Simulation summary

r²SCAN run on a-InGaZnO₄ at a low density of 5.53 g/cm³, O atom (bonded to 2 In and 2 Zn at 2.04 to 2.22 Å), quenched structure 2, no defects (remark: such values missed their lab check; a learned potential made the glass; the sign means little, as η is near 1) finished: C_Q(¹⁷O) = 2.84 MHz, asymmetry parameter of the nuclear quadrupole interaction = 0.98
LAK on r2SCAN geometries run on amorphous 2:2:1 indium-gallium-zinc oxide, O atom (bonded to 1 In, 1 Ga and 1 Zn; to 1 In and 2 Ga without the defect; 3.33 Å from the defect) at interstitial H (charge -1; as a hydroxyl; nearest metals Zn at 2.5 Å, In at 2.7 Å, Zn at 2.7 Å, In at 3.0 Å and Ga at 3.1 Å) (remark: such values missed their lab check; a learned potential made the glass; metals trap two of the electrons, and in HSE06 such forms are almost never as stable as charge +1) finished: C_Q(¹⁷O) = -2.92 MHz
LAK on r2SCAN geometries run on amorphous indium-zinc oxide (1:1 In:Zn), O atom (bonded to 1 In and 3 Zn; 3.61 Å from the defect) at interstitial H (charge -1; as a hydroxyl; nearest metals Zn at 2.5 Å, In at 2.6 Å, In at 2.7 Å, Zn at 2.8 Å and In at 2.8 Å) (remark: such values missed their lab check; a learned potential made the glass; it may ionize in a larger cell; metals trap two of the electrons, and in HSE06 such forms are almost never as stable as charge +1; includes a lasting rearrangement of the glass) finished: C_Q(¹⁷O) = -2.58 MHz
HSE06 on r2SCAN geometries run on amorphous 3:1:2 indium-gallium-zinc oxide, O atom (bonded to 4 In at 2.10 to 2.27 Å), quenched structure 7, no defects (remark: such values missed their lab check; a learned potential made the glass) finished: C_Q(¹⁷O) = 2.32 MHz
r²SCAN run on amorphous 2:1:2 indium-gallium-zinc oxide, O atom (bonded to 2 In and 2 Zn; 3.49 Å from the defect) at an O vacancy holding one H (charge +1; as H on metal; the missing O was bonded to 3 In and 1 Zn; nearest metals Zn at 1.8 Å, In at 2.2 Å, In at 2.4 Å, In at 2.6 Å and In at 3.2 Å) (remark: such values missed their lab check; a learned potential made the glass) finished: C_Q(¹⁷O) = 3.71 MHz, asymmetry parameter of the nuclear quadrupole interaction = 0.12
LAK on r2SCAN geometries run on amorphous 4:1:1 indium-gallium-zinc oxide, O atom (bonded to 3 In and 1 Ga; 3.75 Å from the defect) at an O vacancy holding one H (charge -1; as H on metal; the missing O was bonded to 2 In, 1 Ga and 1 Zn; nearest metals Zn at 1.8 Å, In at 1.8 Å, Zn at 2.5 Å, In at 2.7 Å and In at 3.5 Å) (remark: such values missed their lab check; a learned potential made the glass; it may ionize in a larger cell; metals trap two of the electrons, and in HSE06 such forms are almost never as stable as charge +1) finished: C_Q(¹⁷O) = -3.11 MHz
HSE06 on r2SCAN geometries run on amorphous 2:1:1 indium-gallium-zinc oxide, O atom (bonded to 3 In and 1 Zn; 3.20 Å from the defect) at interstitial H (charge +1; as a hydroxyl; nearest metals Ga at 2.3 Å, Zn at 2.5 Å, In at 2.7 Å, Ga at 2.7 Å and Zn at 2.8 Å) (remark: such values missed their lab check; a learned potential made the glass) finished: C_Q(¹⁷O) = 2.40 MHz
HSE06 on r2SCAN geometries run on amorphous 10:1:1 indium-gallium-zinc oxide, O atom (bonded to 4 In at 2.17 to 2.30 Å), quenched structure 4, no defects (remark: such values missed their lab check; a learned potential made the glass) finished: C_Q(¹⁷O) = 2.42 MHz
r²SCAN run on amorphous In-Ga-Zn oxide (In:Ga:Zn = 4:2:3), O atom (bonded to 1 In, 1 Ga and 1 Zn at 1.84 to 2.16 Å), defect-free, quenched sample 3 (remark: such values missed their lab check; a learned potential made the glass) finished: C_Q(¹⁷O) = 5.09 MHz, asymmetry parameter of the nuclear quadrupole interaction = 0.69
HSE06 on r2SCAN geometries run on amorphous In-Ga-Zn oxide (In:Ga:Zn = 1:1:4), O atom (bonded to 1 Ga and 2 Zn; 3.97 Å from the defect) at an O vacancy holding one H (charge +1; as H on metal; the missing O was bonded to 1 In and 3 Zn; nearest metals Zn at 1.7 Å, Zn at 1.9 Å, In at 2.2 Å, Zn at 2.5 Å and Ga at 3.6 Å) (remark: such values missed their lab check; a learned potential made the glass) finished: C_Q(¹⁷O) = 5.52 MHz
HSE06 on r2SCAN geometries run on amorphous indium-zinc oxide (5:1 In:Zn), O atom (bonded to 3 In and 1 Zn; 3.14 Å from the defect) at an O vacancy (charge 0; the missing O was bonded to 4 In; nearest metals In at 2.0 Å, In at 2.1 Å, In at 2.3 Å, In at 2.4 Å and In at 3.5 Å) (remark: such values missed their lab check; a learned potential made the glass; it may ionize in a larger cell) finished: C_Q(¹⁷O) = 2.28 MHz
LAK on r2SCAN geometries run on amorphous 5:1:3 indium-gallium-zinc oxide, O atom (bonded to 2 In and 1 Ga; 3.28 Å from the defect) at an O vacancy (charge 0; the missing O was bonded to 3 In and 1 Zn; nearest metals In at 1.7 Å, In at 1.9 Å, Zn at 2.2 Å, In at 2.7 Å and In at 3.5 Å) (remark: such values missed their lab check; a learned potential made the glass) finished: C_Q(¹⁷O) = 4.69 MHz
HSE06 on r2SCAN geometries run on amorphous 1:3:2 indium-gallium-zinc oxide, O atom (bonded to 1 In and 2 Ga; 2.94 Å from the defect) at interstitial H (charge -1; as H on metal; nearest metals Zn at 1.8 Å, In at 1.9 Å, Ga at 2.7 Å, In at 3.2 Å and Ga at 3.2 Å) (remark: such values missed their lab check; a learned potential made the glass; usually not the lowest form at this charge) finished: C_Q(¹⁷O) = 5.73 MHz
HSE06 on r2SCAN geometries run on amorphous 2:1:3 indium-gallium-zinc oxide, O atom (bonded to 2 In and 2 Zn; 3.39 Å from the defect) at an O vacancy (charge 0; the missing O was bonded to 1 In, 2 Ga and 1 Zn; nearest metals Ga at 1.5 Å, In at 1.9 Å, Zn at 2.0 Å, Ga at 2.4 Å and In at 3.2 Å) (remark: such values missed their lab check; a learned potential made the glass) finished: C_Q(¹⁷O) = -1.93 MHz
r2SCAN with semicore states run on In₂O₃ in the amorphous state, O atom (bonded to 4 In at 2.14 to 2.33 Å), quenched structure 4, no defects (remark: such values missed their lab check; a learned potential made the glass) finished: C_Q(¹⁷O) = 2.63 MHz